PBEsol on HSE06 geometries gives a Nb–Sn defect pair (Nb_Hf–Sn_Hf) in baddeleyite-type hafnia (charge -2, spin 1/2, about C1 symmetry, nucleus: Nb with 7 O at 1.95 to 2.28 Å, part of the defect and with the most spin) (remark: transition-metal guests' couplings missed their lab check; the orbital term is left out, and may be large) an anisotropic hyperfine constant b of ⁹³Nb (A∥ = a + 2b) of -89.9 MHz.